{"compound": "EtSH adsorbed on bare diamond(100), with symmetric dimers (2×1)", "system": "coverage 0.99 per nm², intact", "method": "ωB97M-V//r²SCAN+rVV10", "remark": "the same calculation in r2SCAN+rVV10 missed its lab check; at best metastable, as a reacted form is lower in r2SCAN+rVV10", "adsorption energy (negative if bound) [eV]": -0.35}
{"compound": "HI adsorbate on Ru(0001) predosed with 1.3 dmbd per square nanometre", "system": "1.59 nm² cell, dmbd: 2,3-dimethylbutadiene", "method": "r²SCAN+rVV10//rev-vdW-DF2", "remark": "the same calculation in rev-vdW-DF2 missed its lab check on clean surfaces", "adsorption energy (negative if bound) [eV]": -0.84}
{"compound": "Cl2 on fluorinated rutile TiO2(110) (5.2 terminal F and 5.2 bridging F per nm²)", "system": "coverage 0.87 per nm², intact", "method": "ωB97M-V//r²SCAN+rVV10", "remark": "not checked against measurements; depends on the slab's thickness; the surface is metastable, as it has a lower form", "adsorption energy (negative if bound) [eV]": -0.27}
{"compound": "AlEt3 adsorbed on fluorinated bixbyite In2O3(111), with 3.4 bridging F per nm²", "system": "coverage 0.56 per nm², intact", "method": "ωB97M-V//r²SCAN+rVV10", "remark": "not checked against measurements; counts from the monomer, though the vapour can be largely dimers; at best metastable, as a reacted form is lower in r2SCAN+rVV10", "adsorption energy (negative if bound) [eV]": -2.30}
{"compound": "aniline adsorbed on bare TaC(100)", "system": "coverage 0.78 per nm², intact", "method": "rev-vdW-DF2", "remark": "the same calculation in r2SCAN+rVV10 missed its lab check", "adsorption energy (negative if bound) [eV]": -1.39}
{"compound": "MoO2I2 adsorbed on Mo(110) precovered with 10.7 CO per nm²", "system": "1.12 nm² cell", "method": "RPBE//rev-vdW-DF2", "remark": "the same calculation in rev-vdW-DF2 missed its lab check on clean surfaces; the layer rearranges into a higher form than its reference, and a lower one may exist", "adsorption energy (negative if bound) [eV]": 2.09}
{"compound": "SiH3N(CH3)2 adsorbate on RuSi(110) in the CsCl structure, terminated by both Ru and Si, carrying 14.4 preadsorbed Si per nm²", "system": "0.97 nm² cell", "method": "RPBE//rev-vdW-DF2", "remark": "the same calculation in rev-vdW-DF2 missed its lab check on clean surfaces", "adsorption energy (negative if bound) [eV]": 0.29}
{"compound": "freestanding WS2 monolayer with adsorbed CO2", "system": "coverage 0.72 per nm², intact", "method": "HSE06-D3//r²SCAN+rVV10", "remark": "not checked against measurements", "adsorption energy (negative if bound) [eV]": -0.23}
{"compound": "Zr(NEtMe)4 adsorbed on hydroxylated β-Ga2O3(010), with 5.8 terminal OH and 5.8 bridging OH per nm²", "system": "coverage 0.49 per nm², intact", "method": "r²SCAN+rVV10", "remark": "not checked against measurements; at best metastable, as a reacted form is lower in r2SCAN+rVV10", "adsorption energy (negative if bound) [eV]": -1.66}
{"compound": "EtOH adsorbed on bare IrO2(110)", "system": "coverage 0.83 per nm², intact", "method": "vdW-DF2", "remark": "the same calculation in r2SCAN+rVV10 missed its lab check; the thin slab distorts; at best metastable, as a reacted form is lower in r2SCAN+rVV10", "adsorption energy (negative if bound) [eV]": -1.84}
{"compound": "atomic I adsorbed on Ni-terminated δ-Ni2Si(100) (axes b < a < c) precovered with 22.9 Ni per nm²", "system": "1.05 nm² cell", "method": "rev-vdW-DF2", "remark": "this method missed its lab check on clean surfaces", "adsorption energy (negative if bound) [eV]": -3.31, "change in adsorption energy from the clean surface (positive if weaker) [eV]": -0.19}
{"compound": "acetylacetone (enol) adsorbed on chlorinated α-Al2O3(0001), with 5.1 terminal Cl and 5.1 bridging OH per nm²", "system": "coverage 0.73 per nm², intact", "method": "rev-vdW-DF2//r²SCAN+rVV10", "remark": "not checked against measurements", "adsorption energy (negative if bound) [eV]": -0.96}